In<sub>2</sub>Sr<sub>5</sub> (Ibam, no. 72)
functional: DFT-r2SCAN
mean Bader atomic volume of strontium: 26.9 Å³
mean Bader atomic volume of indium: 74.2 Å³

Ca2AlO4 (I4/mmm)
functional: DFT-HSE06
calculated VBM–CBM gap: 0.00 eV

LaSe2F (P-1)
functional: r²SCAN shifted to the HSE06 gap
static index of refraction (electronic only): 2.43
ε<sub>∞</sub>: 5.92
RI at 589 nm: 2.68
Δn (long-wavelength limit): 0.360
589 nm birefringence: 0.521
lowest photon energy with direct absorption coefficient α<sub>dir</sub> ≥ 1 μm⁻¹: 2.17 eV

FeHC<sub>5</sub>O<sub>4</sub> (C2/m, no. 12)
functional: DFT-r2SCAN
plasma frequency: 0.31 eV
rms band velocity at the Fermi level: 1.12 ×10⁵ m/s
interconnect figure of merit ρλ: 660 ×10⁻¹⁶ Ω m²
smallest principal plasma frequency: 0.17 eV
largest principal plasma frequency: 0.40 eV
resistivity–mean free path product along the best axis: 432 ×10⁻¹⁶ Ω m²

Ga2Cr4O9 (P-3c1)
functional: r²SCAN+U
energy offset ΔE to the next same-spin valence band: 0.00 eV

ScAsO<sub>3</sub> (C2/c, no. 15)
functional: DFT-r2SCAN
stiffness coefficient c<sub>46</sub>: -0.5 GPa

BaYTe2 (R-3m)
functional: r²SCAN+rVV10
interband imaginary permittivity ε″ at 0.5 eV: 13
interband imaginary permittivity ε″ at 0.75 eV: 4.5
interband imaginary permittivity ε″ at 1 eV: 2.2
interband imaginary permittivity ε″ at 1.25 eV: 1.4
interband imaginary permittivity ε″ at 1.5 eV: 1.2
interband imaginary permittivity ε″ at 2 eV: 1.0

RbTlPdBr₄ (Pmmm)
functional: r²SCAN+rVV10
ΔE<sub>hull</sub>: 15 meV per atom
cohesive energy (E<sub>coh</sub>): 2.96 eV/atom
mass per unit volume: 4.90 g/cm³
heat of formation with spin-orbit effects included: -0.994 eV/atom

MnNiCuS<sub>4</sub> (Imma, no. 74)
functional: DFT-r2SCAN
D(E<sub>F</sub>): 0.31 per eV per atom

IrCaSr<sub>2</sub> (Pnma, no. 62)
functional: DFT-r2SCAN
calculated VBM–CBM gap: 0.00 eV

WTa (Imma, no. 74)
functional: DFT-r2SCAN
reflectance (λ = 450 nm): 51 %
reflectance (λ = 550 nm): 53 %
reflectance (λ = 633 nm): 56 %
reflectance (λ = 650 nm): 57 %

LuB<sub>2</sub>C (Pbam, no. 55)
functional: DFT-r2SCAN
main component V<sub>zz</sub> of the EFG tensor at Lu: -8.31 ×10²¹ V/m²
Lu-site field-gradient asymmetry parameter: 0.32
size of the Lu NMR quadrupolar coupling C<sub>Q</sub>: 701 MHz
highest nuclear quadrupole resonance frequency of lutetium: 149 MHz
main component V<sub>zz</sub> of the EFG tensor at C: 0.83 ×10²¹ V/m²
C-site field-gradient asymmetry parameter: 0.38